Formula & System & Method & Result \\
\hline
HfSnS4 & sheet & DFT-HSE06 & ionisation energy 7.3 eV \\
B2 rhodium aluminide & - & DFT-PBE & ⟨v$_{F}$⟩ 5.401 10⁵ m/s; Hill-averaged shear modulus G$_{H}$ 90.58 GPa; modulus of elasticity (Hill average) 234.9 GPa; elastic constant C$_{11}$ 285.4 GPa; elastic constant C$_{12}$ 145.9 GPa; elastic constant C$_{44}$ 107.9 GPa \\